gas-phase reaction TiCl3(Me-amd) → TiCl2(Me-amd) + Cl, Me-amd: N,N'-dimethylacetamidinato by PBE0-D3(BJ) → interatomic distance from titanium to the chlorine atom of the leaving ligand in the reactant 2.236 Å, total Mayer-Wiberg bond order to the leaving ligand 0.90, relaxed bond force constant k_relaxed for the bond that dissociates 195 N/m, Bader charge of the leaving ligand in the reactant -0.59 e, electronic dissociation energy to frozen fragments 383 kJ mol⁻¹